crystal & symmetry & system & functional & remark & result \\
\hline
AlN & - & interstitial H adjacent to Ca incorporated on the Al sublattice, net spin 1 μB at charge +1 and 0 μB at charge 0 & DD-r²SCAN & - & E(0/+1) - E$_{VBM}$ 1.03 eV; donor ionization energy (0/+1) 5.62 eV \\
amorphous In-Ga-Zn oxide (In:Ga:Zn = 1:4:1) & - & 102 O atoms, defect-free, quenched sample 8 & DFT (r2SCAN) & not checked against measurements; a learned potential made the glass & average initial-state O 1s binding energy shift of the 14 atoms bonded to 2 Ga and 1 Zn, relative to the average over all O atoms -0.07 eV; initial-state O 1s core-level shift (CLS) from the mean binding energy of all O sites, averaged over the 25 with 3 Ga nearest neighbours 0.16 eV; average initial-state O 1s binding energy shift of the 5 atoms bonded to 3 Ga and 1 Zn, relative to the average over all O atoms 0.20 eV; average initial-state O 1s binding energy shift of the 4 atoms bonded to 2 In and 1 Ga, relative to the average over all O atoms -0.10 eV; average initial-state O 1s binding energy shift of the 3 atoms bonded to 2 In and 2 Ga, relative to the average over all O atoms 0.10 eV; average initial-state O 1s binding energy shift of the 22 atoms bonded to 1 In and 2 Ga, relative to the average over all O atoms -0.09 eV \\
gaseous AlH(OEt) & - & name: ethoxohydridoaluminium & G0W0@ωB97X-D3(BJ)//ωB97X-D3(BJ) & not checked against measurements & vertical ionization energy from occupied level 1 (counted from the HOMO, degenerate levels as one) 8.0 eV; vertical ionization energy from occupied level 2 (counted from the HOMO, degenerate levels as one) 10.9 eV; vertical ionization energy from occupied level 3 (counted from the HOMO, degenerate levels as one) 11.3 eV; vertical ionization energy from occupied level 4 (counted from the HOMO, degenerate levels as one) 12.0 eV; vertical ionization energy from occupied level 5 (counted from the HOMO, degenerate levels as one) 12.8 eV; vertical ionization energy from occupied level 6 (counted from the HOMO, degenerate levels as one) 13.5 eV \\
amorphous In-Ga-O with In:Ga = 2:1 & - & In atom (bonded to 5 O at 2.06 to 2.18 Å), defect-free, quenched sample 6 & r²SCAN with semicore states & such values missed their lab check, which had only other elements; a learned potential made the glass & ¹¹⁵In NQCC (C_Q) -190 MHz \\
hydroxylated monoclinic HfO$_{2}$ (-111) facet with 2.3 terminal OH and 2.3 μ-OH groups per nm² & - & surface O atom (bonded to 2 H and Hf; donating an H bond to O; 0.1 Å above the adsorbate-free surface's top heavy atom) beside reacted 2,2,6,6-tetramethyl-3,5-heptanedione (enol) (split into C11H19O2 (on Hf) and H (on O)), coverage 0.57 per nm² & PBEsol ΔSCF on r²SCAN+rVV10 geometries & its lab check passed, but had no case like this; other products may be lower & O 1s core ionization energy (relative to the vacuum level of the surface with no adsorbate, calibrated using one experimental peak) 539.15 eV; ΔE$_{B}$(O 1s) relative to the substrate line 3.81 eV \\
free-standing fluorite (Fm-3m) CeO$_{2}$(111) slab with 5 cation layers & - & with 3 × (O replaced by NH) on each face per 51 Å² cell & r²SCAN on r²SCAN+rVV10 geometries & not checked against measurements & surface energy (mean of both faces, relative to the crystal and free NH3 and H2O at 0 K) 2.1 J m⁻²; energy relative to the bulk cubic (fluorite, Fm-3m) phase and free NH3 and H2O at 0 K 682.0 meV per cation; substitution energy relative to the clean slab, per O replaced by NH, with NH$_{3}$ as reactant and H$_{2}$O as by-product (negative if exothermic) 1.379 eV \\
one Mg adatom at the A step of Cu(111), the step with a square microfacet & - & - & transition-state theory on PBEsol with r²SCAN+rVV10's prefactor & the same calculation in r2SCAN+rVV10 missed its lab check on barriers; the prefactor is assumed, and may be tenfold off & k$_{ex}$,down per path (T = 25 °C) 450 s⁻¹; k$_{ex}$,down per path (T = 100 °C) 39000 s⁻¹; k$_{ex}$,down per path (T = 250 °C) 6.3e+06 s⁻¹; k$_{ex}$,down per path (T = 400 °C) 1e+08 s⁻¹ \\
BAs & F-43m & in tension along [211], other stresses relaxed & DFT (r2SCAN) & - & strain energy at 15% tensile strain 229.6 meV/atom; strain energy at 16.2% tensile strain 260.7 meV/atom; strain energy at 17.5% tensile strain 291.7 meV/atom; strain energy at 18.1% tensile strain 306.6 meV/atom; strain energy at 18.8% tensile strain 321.4 meV/atom; strain energy at 20% tensile strain 348.6 meV/atom \\